At the HSE06 level, B on Si's site next to interstitial C in 4H-SiC (P63mc) (in its lowest form at each charge) (remark: not checked against measurements) shows a relaxation volume for q = -1, EF at the VBM of 2.0 Å3, a V_rel (q = -1, EF = CBM) of 1.6 Å3, a dE_f/dε_∥ ((001) biaxial strain, tension positive, charge state -1, EF = E_VBM) of 26 meV/%, a strain sensitivity of the defect formation energy under [100] uniaxial tensile stress, signed minimum over orientations (q = -1, Fermi level at VBM) of -56 meV/% and a max. dE_f/dε over orientations (uniaxial stress ∥ [100], tensile ε > 0, q = -1, EF = E_VBM) of 143 meV/%.
At the r²SCAN level, interstitial Fe in HfSiO4 (I41/amd) (in the lowest form on its migration path) (remark: not checked against measurements) shows a defect relaxation volume for q = 0 of 7.7 Å3.
At the HSEsol level, the Li-Lu pair (Li_i–Lu_Hf) in monoclinic HfO2 (P21/c, #14) (energetically preferred configuration in each charge state) (remark: not checked against measurements) shows a defect relaxation volume for q = 0 of 7.5 Å3, a dE_f/dε for biaxial strain in the (001) plane, tension positive, q = 0 of -130 meV/% and a formation energy change per unit tensile strain under [100] uniaxial stress, defect charge 0 of -69 meV/%.
According to DD-r²SCAN, an In antisite on the P site (In_P) in zinc-blende InP (energetically preferred configuration in each charge state) has a relaxation volume for q = -1, EF at the VBM of 19.1 Å3, a V_rel (q = -1, EF = CBM) of 5.1 Å3, a dE_f/dε_∥ ((001) biaxial strain, tension positive, charge state -1, EF = E_VBM) of -77 meV/%, a strain sensitivity of the defect formation energy under [110] uniaxial tensile stress, signed minimum over orientations (q = -1, Fermi level at VBM) of -59 meV/% and a max. dE_f/dε over orientations (uniaxial stress ∥ [110], tensile ε > 0, q = -1, EF = E_VBM) of -17 meV/%.
According to HSE06, the Li-P pair (Li_i–P_N) in wurtzite GaN (P63mc, #186) (energetically preferred configuration in each charge state) (remark: not checked against measurements) has a relaxation volume for q = +1, EF at the VBM of 19.0 Å3, a V_rel (q = +1, EF = CBM) of 25.1 Å3, a dE_f/dε_∥ ((001) biaxial strain, tension positive, charge state +1, EF = E_VBM) of -374 meV/%, a strain sensitivity of the defect formation energy under [100] uniaxial tensile stress, signed minimum over orientations (q = +1, Fermi level at VBM) of -129 meV/% and a max. dE_f/dε over orientations (uniaxial stress ∥ [100], tensile ε > 0, q = +1, EF = E_VBM) of -124 meV/%.
At the HSEsol level, Li on Mg's site next to Li on Mg's site in MgO (Fm-3m) (in its lowest form at each charge) (remark: the pair may not be bound; not checked against measurements) shows a relaxation volume for q = -2, EF at the VBM of 2.0 Å3, a V_rel (q = -2, EF = CBM) of -18.3 Å3, a lowest (most negative or least positive) strain derivative of the formation energy among defect orientations, (001) biaxial tension, charge state -2, Fermi level at the valence band maximum of -34 meV/%, a maximum dE_f/dε over defect orientations for biaxial tensile strain in the (001) plane, q = -2, EF at the VBM of -29 meV/%, a strain sensitivity of the defect formation energy under [110] uniaxial tensile stress, signed minimum over orientations (q = -2, Fermi level at VBM) of -16 meV/% and a max. dE_f/dε over orientations (uniaxial stress ∥ [110], tensile ε > 0, q = -2, EF = E_VBM) of -13 meV/%.
At the DD-r²SCAN level, the Ga-Al pair (Ga_Zr–Al_Zr) in m-O2Zr (energetically preferred configuration in each charge state) (remark: not checked against measurements) shows a defect relaxation volume for q = 0 of -3.9 Å3, a dE_f/dε for biaxial strain in the (001) plane, tension positive, q = 0 of 256 meV/% and a formation energy change per unit tensile strain under [100] uniaxial stress, defect charge 0 of 62 meV/%.
At the HSE06 level, the Sn-N pair (Sn_Ga–N_As) in ZB AsGa (energetically preferred configuration in each charge state) (remark: the pair may not be bound) shows a relaxation volume for q = +1, EF at the VBM of -18.1 Å3, a V_rel (q = +1, EF = CBM) of 0.8 Å3, a dE_f/dε_∥ ((001) biaxial strain, tension positive, charge state +1, EF = E_VBM) of 93 meV/%, a strain sensitivity of the defect formation energy under [110] uniaxial tensile stress, signed minimum over orientations (q = +1, Fermi level at VBM) of 43 meV/% and a max. dE_f/dε over orientations (uniaxial stress ∥ [110], tensile ε > 0, q = +1, EF = E_VBM) of 48 meV/%.
According to PBEsol, Pd at an interstitial site (Pd_i) in O4SiZr (I41/amd, #141) (ground-state configuration along the migration path) (remark: a rival form or path lies close; not checked against measurements) has a defect relaxation volume for q = 0 of 10.3 Å3.
According to r²SCAN, the N-N pair (N_O–N_O) in HfO4Zr (Pc, #7) (ordered alloy, ground-state structure in each charge state) (remark: not checked against measurements) has a relaxation volume for q = +1, EF at the VBM of 5.8 Å3 and a V_rel (q = +1, EF = CBM) of 7.9 Å3.
According to HSE06, the Cl-C pair (Cl_O–C_O) in alpha-Al2O3 (R-3c, #167) (energetically preferred configuration in each charge state) (remark: not checked against measurements) has a defect relaxation volume for q = 0 of 17.5 Å3.
At the DD-r²SCAN level, the vacancy-Cd pair (V_P–Cd_Ga) in zinc-blende GaP (energetically preferred configuration in each charge state) (remark: not checked against measurements) shows a defect relaxation volume for q = 0 of -9.6 Å3, a dE_f/dε for biaxial strain in the (001) plane, tension positive, q = 0 of 62 meV/%, a rate of change of the formation energy with uniaxial-stress tensile strain along [110], q = 0, lowest value over orientations of 8 meV/% and a dE_f/dε for uniaxial stress ∥ [110] (ε > 0 in tension, q = 0, max. over orientations) of 52 meV/%.